[transition-state theory on rev-vdW-DF2//r2SCAN+rVV10 (no better than guessing on published processes)] bare Mo(110) versus amorphous SiO2 with 4.1 OH per nm², initial uptake of MoOCl4 after the inhibitor pyridine (100 Pa; a layer with a one-molecule gap in each cell wherever it stays), precursor at 10 Pa (remark: this method missed its lab check on sticking probabilities; first steps on ideal surfaces, not a film's selectivity; one patch of a glass that a learned potential made; the slab has a lower form; this approach missed its lab check on selectivity; uptake on Mo(110) is rough): log10 of the uptake rate ratio of Mo(110) to SiO2 at 250 °C = 2.3, log10 of the uptake rate ratio of Mo(110) to SiO2 at 400 °C = 2.9, log10 of the uptake rate ratio of Mo(110) to SiO2 at 550 °C = 3.2
[transition-state theory on optB88-vdW//r2SCAN+rVV10] amorphous MoO3 with 4.1 OH/nm² (model of the native oxide on Mo), (ethylcyclopentadienyl)(pyrrolyl)ruthenium adsorbed, 1.46 nm² supercell, gas pressure 10 Pa (remark: not checked against measurements; one patch of a glass that a learned potential made): log10 of the equilibrium site occupancy (fraction of sites) by the intact molecule at 250 °C, neglecting reactions = -0.4
[ωB97M-V/SMD//B3LYP-D4] aqueous oxidation of the Si-Si bond of SiH2(OH)-SiH2BH3⁻ (a cluster model of boron-doped silicon) by HO2⁻, with 3 extra water molecules treated explicitly, 1 mol L⁻¹ etchant, oxidation via a multistep mechanism (remark: this method missed its lab check; continuum solvation is poor at so high a charge): reactant complex (RC) electronic energy relative to infinitely separated reactants = -50.1 kJ/mol, TS1 electronic energy relative to the free reactants (Si-O bond forms) = -32.6 kJ/mol, electronic energy of the adduct intermediate relative to the separated reactants = -40.1 kJ/mol, electronic energy of the second transition state relative to the separated reactants (Si-O forms, Si-Si breaks, O-O breaks and H transfer) = -12.5 kJ/mol, electronic energy of the post-reactive complex measured from the reactants at infinite separation = -599.6 kJ/mol
[r2SCAN+rVV10//rev-vdW-DF2] CH3CH(CH3)OH/TiN(100) with mixed N/Ti termination (remark: the same calculation in rev-vdW-DF2 missed its lab check on binding energies): adsorption free energy in the harmonic approximation at 200 °C and 10 Pa = 0.32 eV, adsorption free energy in the harmonic approximation at 300 °C and 10 Pa = 0.57 eV, adsorption free energy in the harmonic approximation at 400 °C and 10 Pa = 0.81 eV
[r2SCAN+rVV10] amorphous HfO2 surface with an OH density of 6.7 nm⁻², reaction O-H* + Hf(NMe2)4 → O-Hf(NMe2)3* + HNMe2 (Hf(NMe2)4 = tetrakis(dimethylamido)hafnium) at a full inhibitor layer of hexamethyldisilazane (bound by SiMe3(NHSiMe3) + H* → SiC3H9* + SiC3H11N; 2.5 per nm²), 1.19 nm² supercell (remark: one patch of a glass that a learned potential made): qB(reacting O, TS) from Bader charge analysis = -1.32 e, qB(reacting H, TS) from Bader charge analysis = 0.58 e, qB(reacting Hf, TS) from Bader charge analysis = 2.48 e, qB(reacting N, TS) from Bader charge analysis = -1.23 e
[r²SCAN] amorphous In-Zn oxide (In:Zn = 5:1), In atom (bonded to 4 O and 1 H; to 5 O without the defect; 1.97 Å from the defect) at an O vacancy holding two H (charge +2; as one H on metal and a hydroxyl; the missing O was bonded to 3 In; nearest metals In at 2.1 Å, In at 2.1 Å, In at 2.3 Å, In at 3.4 Å and In at 3.6 Å) (remark: such values missed their lab check, which had only other elements; a learned potential made the glass; includes a lasting rearrangement of the glass): C_Q(¹¹⁵In) = 152 MHz, asymmetry ηQ of the quadrupole coupling tensor = 0.73
[r2SCAN on HSE06 geometries] C [Fd-3m], substitutional copper dopant, charge state -2, total spin 1/2, point group approx. Cs: spin population summed over all C atoms = 0.64 electrons, spin population summed over all Cu atoms = 0.36 electrons
[PBE0-D3(BJ)//ωB97X-D3(BJ)] the gas-phase dissociative ionization e⁻ + HNC → CN + H⁺ + 2 e⁻, parent molecule: hydrogen isocyanide: thermodynamic threshold (T = 0 K) = 18.48 eV
[GGA-PBEsol] Mo/Si/Mo sandwich with bcc (110) leads and an Si coverage of 7.1 atoms/nm², layers listed bottom to top, close-packed directions aligned (remark: the same calculation in r2SCAN missed its lab check; an idealized interface; the parted faces rebuild; a lower structure may exist): work of separation at the weakest cut = 5.05 J/m²
[ωB97X-D3(BJ)] gaseous HfCl(OH)2, name: chlorodihydroxohafnium: zero-point vibrational energy = 0.705 eV, lowest harmonic wavenumber ν̃_min = 56 cm-1, highest vibrational frequency in the harmonic approximation = 4023 cm-1
[harmonic transition-state theory on r2SCAN+rVV10//rev-vdW-DF2] SiCl2N(CH3)2(ads) → N(CH3)2(ads) + SiCl2(ads) on mixed-terminated (Co/Si) CoSi(100) (remark: the same calculation in rev-vdW-DF2 missed its lab check on barriers; the slab's lower magnetic state isn't used): log10 of the forward rate constant in s⁻¹ at 200 °C = 4.1, log10 of the forward rate constant in s⁻¹ at 300 °C = 5.8, log10 of the forward rate constant in s⁻¹ at 400 °C = 7.0, log10 kb (s⁻¹ per site, unit coverages) at 300 °C = 8.6
[r²SCAN] interstitial N at the Σ7 (321)[-111] symmetric tilt grain boundary in CsCl-type RuAl, 1 solute atom per 1.00 nm² (remark: not checked against measurements; the host has moments that may be an artifact): free-surface minus interface segregation energy per solute atom (Rice-Wang, negative = embrittling), with the most stable site on either fracture surface = -0.77 eV, solute-induced change in work of separation, with the solute at its most stable site on either fracture surface = -0.12 J/m², free-surface segregation energy ΔE_seg^FS in RuAl, relative to the solute on an interstitial bulk site, for the most stable site on either fracture surface (negative = segregation favored) = -1.47 eV
[HSE06] HfZrO4 [P-1], Ti on Zr's site, an ordered alloy (remark: this method missed its lab check on levels): photoluminescence linewidth at 300 K for recombination of a valence-band hole with the defect in charge state -1 = 0.67 eV
[r²SCAN] wurtzite AlN with Zn on 8.33% of the cation sites and Ti on 8.33% of the cation sites, (0001) film at -2% biaxial strain, one quasi-random Al40Zn4Ti4N48 cell (remark: not checked against measurements): open-circuit longitudinal sound velocity along the c axis = 10.47 km/s
[GGA-PBEsol] fcc Cu, substitutional beryllium dopant (remark: this method missed its lab check): relaxation volume = -2.8 Å^3, slope of the defect formation energy versus biaxial strain in the (111) plane (tensile positive) = 37 meV/%, formation energy change per unit tensile strain under [100] uniaxial stress = 5 meV/%
[DD-PBE0 on HSE06 geometries] α-quartz SiO2 [P3221], gold-for-silicon substitution, charge +1, spin 1, about C1 symmetry, nucleus: Au with 4 O at 1.87 to 1.89 Å, part of the defect and with the most spin: integrated spin magnetization in the atom's Voronoi volume = 0.362 electrons
[ωB97M-V//PBE0-D3(BJ)] gas-phase reaction Sc(iPr)Cl2 → ScCl2 + iPr (remark: not checked against measurements): bond dissociation energy at 298 K (as an enthalpy) = 254.7 kJ/mol, ΔrG (298 K, 1 bar) = 204 kJ/mol, ΔrG (500 K, 1 bar) = 168 kJ/mol, ΔrG (700 K, 1 bar) = 132 kJ/mol
[optB88-vdW//rev-vdW-DF2] CH3CH2CH2CH3/NiAl(110) with mixed Al/Ni termination (remark: the same calculation in rev-vdW-DF2 missed its lab check): adsorbate binding energy (negative = attractive) = -0.45 eV, formation energy referenced to gas-phase CH4 and H2 = 1.51 eV
[binary-encounter-Bethe (BEB) theory on Hartree-Fock orbitals with an ωB97M-V threshold] gaseous PbF3, name: lead trifluoride (remark: not checked against measurements; too low, as an outer core shell is left out): Maxwellian EII rate coefficient at kT_e = 2 eV = 2.3e-17 m³/s, Maxwellian EII rate coefficient at kT_e = 3 eV = 3.1e-16 m³/s, Maxwellian EII rate coefficient at kT_e = 5 eV = 3.3e-15 m³/s, Maxwellian EII rate coefficient at kT_e = 10 eV = 2.5e-14 m³/s
[HSE06-D3(BJ)//r2SCAN+rVV10] Si(001) surface with a 2×1 surface unit cell and Cl termination, reaction Ge (second layer) + Si (top layer) → Ge (top layer) + Si (second layer) (direct exchange between the top two layers; the two bonded atoms swap places directly, with no adatom or vacancy to help), 2.36 nm² surface cell (remark: not checked against measurements): reaction energy (ΔE_rxn) = 0.33 eV
[PBE0-D3(BJ)//ωB97X-D3(BJ)] reactant complex of the gas-phase oxidative addition Ir(C2H4)Cp + NH3 → IrH(C2H4)(NH2)Cp, spin-zero state (remark: not checked against measurements): ΔH(298 K) relative to separated reactants = -119.7 kJ/mol
[HSE06-D3//r2SCAN+rVV10] butanal adsorbed on bare Cu2O(111), coverage 0.81 × 10¹⁴ cm⁻², molecular state: electronic adsorption energy ΔE_ads, exothermic negative = -1.35 eV
[RPBE ΔSCF on r2SCAN+rVV10 geometries] Ru(0001) surface with a 1/4 ML p(2×2) oxygen adlayer in hcp hollow sites, Hf atom (bonded to 4 Br, and to O and 2 Ru of the surface) of intact adsorbed HfBr4, θ = 0.99 nm⁻² (remark: not checked against measurements; partly dissociated, with a bond stretched by over 18%; a bond of the surface opens; less sure for a transition metal in a compound): shift in Hf 4f7/2 core ionisation energy (binding energy plus adsorbate-free surface work function) relative to hafnium attached to 4 Br in HfBr4 gas = -2.84 eV
[ωB97M-V//ωB97X-D3(BJ)] reaction VO2F(g) + e⁻ → VOF(g) + O⁻(g) (remark: not checked against measurements; unsure, as CCSD(T) disagrees): thermodynamic threshold (T = 0 K) = 3.63 eV
[HSE06 (partly with r2SCAN force constants) + T-matrix and Boltzmann transport] cubic InP [F-43m], lanthanum-for-indium substitution, neutral defects, 1 × 10²⁰ cm⁻³, 300 K, RTA (remark: the same calculation in r2SCAN missed its lab check; from a small supercell, whose images affect the defect strongly): 50% accumulation frequency of the lattice thermal conductivity = 1.8 THz, mean free path below which phonons carry 50% of the heat = 210 nm
[ωB97M-V//ωB97X-D3(BJ)] gaseous SiF2(OH), name: difluoro(hydroxo)silicon (remark: not checked against measurements): vertical IE = 9.60 eV, IP_ad = 8.11 eV, EA (vertical) = 1.35 eV, EA (adiabatic) = 2.17 eV, anion VDE = 3.01 eV
[harmonic transition-state theory on r2SCAN+rVV10//rev-vdW-DF2] COOH(ads) → CO(ads) + OH(ads) on ScSi(010) (Sc/Si termination, cell axes c < a < b) (remark: the same calculation in rev-vdW-DF2 missed its lab check on barriers; the program warned about an electronic state; the saddle is mainly another motion than the bond's breaking): log10 of the forward rate constant in s⁻¹ at 200 °C = 9.5, log10 of the forward rate constant in s⁻¹ at 300 °C = 10.1, log10 of the forward rate constant in s⁻¹ at 400 °C = 10.6, log10 kb (s⁻¹ per site, unit coverages) at 300 °C = -2.1
[B2GP-PLYP-D3(BJ)//ωB97X-D3(BJ)] gas-phase dissociative electron attachment e⁻ + AlCpCl2 → AlCl2 + Cp⁻ (remark: not checked against measurements): thermodynamic threshold (T = 0 K) = 1.57 eV
[LAK on r2SCAN geometries] low-density amorphous structure of InGaZnO4 at 5.53 grams per cubic centimetre, Zn atom (bonded to 5 O at 1.94 to 2.49 Å), defect-free, melt-quenched sample 6 (remark: such values missed their lab check; a learned potential made the glass): C_Q(⁶⁷Zn) = -18.1 MHz
[RPBE] CuAl [C2/m], substitutional Cl (Cl_Cu) in the off-centre configuration, the 4i Cu position whose shortest interatomic distance is 2.49 Å, to Al, lattice parameter β = 125° (remark: not checked against measurements; a host atom left its site as it relaxed): ΔEf relative to the most stable Cl site (Cu-rich limit set by E_f = 0 for a native defect) = 0.47 eV, ΔEf relative to the most stable Cl site (Al-rich limit set by E_f = 0 for a native defect) = 0.33 eV, formation energy above that of the most favorable Cl site, for chemical potentials at the middle of their allowed range = 0.33 eV
[rev-vdW-DF2//r2SCAN+rVV10] 2×1-reconstructed Si(100) with both atoms of each dimer terminated by one H apiece, inhibitor layer of butylphosphonic acid (bound by BuPO3H2 + H* → PC4H10O3* + H2), 1.18 nm² supercell (remark: r2SCAN+rVV10 missed its lab check on layers' densities and losses; this layer may not form): ΔE per molecule added, θ = 0 → 0.8 nm⁻² = -1.15 eV, ΔE per molecule added, θ = 0.8 → 1.7 nm⁻² = -1.60 eV, ΔE per molecule added, θ = 1.7 → 2.5 nm⁻² = -1.66 eV, ΔE per molecule added, θ = 2.5 → 3.4 nm⁻² = -1.48 eV, ΔE per molecule added, θ = 3.4 → 4.2 nm⁻² = -1.73 eV, ΔE per molecule added, θ = 4.2 → 5.1 nm⁻² = -0.93 eV
[harmonic transition-state theory on optB88-vdW//rev-vdW-DF2] reaction Rh(C2H4)2(Cp)* → Rh(cyclo[CCHCHCHCH])(C2H4)2* + H* on Rh(111) precovered with 12.7 H per nm², surface cell area 1.57 nm² (remark: the same calculation in rev-vdW-DF2 missed its lab check on clean surfaces' barriers; may be too fast, as any rise to the separated fragments isn't counted): log10 of the forward rate constant in s⁻¹ at 200 °C = 9.5, log10 of the forward rate constant in s⁻¹ at 300 °C = 10.0, log10 of the forward rate constant in s⁻¹ at 400 °C = 10.4